Simulation summary

hydroxylated monoclinic HfO2(-111), with 2.3 terminal OH and 2.3 bridging OH per nm², band of the rock of CH2 bonded to C and Si (mixed with the rock of CH2 bonded to two C; the lower in wavenumber of 2 such; one mode per cell) at the reacting site after the step O-H* + Si(nPr)Cl3 → O-Si(nPr)Cl2* + HCl, 1.3 nm² cell by r²SCAN+rVV10 (remark: the product may have lower forms) -> share of the named motion in the band 43 %
SiO$_{2}$(101) (α-cristobalite, 4.9 single silanols/nm²), band of the bend of OH bonded to Hf and Sn (mixed with the bend of OH bonded to Si; the higher in wavenumber of 2 such; one mode per cell) at the reacting site after the step Sn-O-H* + HfCl4 → Sn-O-HfCl3* + HCl (earlier: SnCl4 binds at O-H and loses Cl as HCl, then H2O replaces the grafted group's Cl with OH, releasing HCl (three times)), slab model with a cell area of 1.6 nm² by r²SCAN+rVV10 (remark: the product may have lower forms) -> share of the named motion in the band 49 %
otherwise H-covered Si(111), band of the twist of SiH2 bonded to two Si (mixed with the rock of SiH3 bonded to Si; one mode per cell) at the reacting site after the step Si2H6(g) → Si2H5* + H* (at two neighbouring top atoms (bare Si and bare Si)), 1.2 nm² cell by r²SCAN+rVV10 (remark: the product may have lower forms) -> share of the named motion in the band 71 %
amorphous InGaZnO$_{4}$ with a surface OH density of 6.9 nm⁻², band of the rock of CH3 bonded to C (mixed with the rock of CH2 bonded to C and O; the highest in wavenumber of 3 such; 3 modes per cell) at the reacting site after the step O-H* + Si(OEt)4 → O-Si(OEt)3* + EtOH, slab model with a cell area of 1.2 nm² by r²SCAN+rVV10 (remark: one small patch, and a learned potential made the glass; the product may have lower forms) -> share of the named motion in the band 43 %